{"formula": "C6H3Cl3", "sg": "C2/c, no. 15", "xc": "r²SCAN+rVV10", "average electron effective mass [m_0]": 3.35}
{"formula": "Nb3TaVN5", "sg": "Cm", "case": "-2% biaxial strain in the (001) plane", "xc": "PBEsol", "remark": "doubtful: the average over energy may be far from the value at the Fermi level itself, and can even change the other way", "density of states within about 0.2 eV of the Fermi energy [states/eV per atom]": 0.146}
{"formula": "KNaSrCaI6", "sg": "R3, no. 146", "case": "uniaxial [11-20] strain of -1%", "xc": "HSEsol", "calculated band gap [eV]": 4.93}
{"formula": "Y3NbO7", "sg": "Cmcm", "case": "+0.8% biaxial strain in the (001) plane", "xc": "HSE06", "longest Nb–neighbour distance in the first coordination sphere [Å]": 1.973, "strain perpendicular to the (001) plane [%]": -0.486}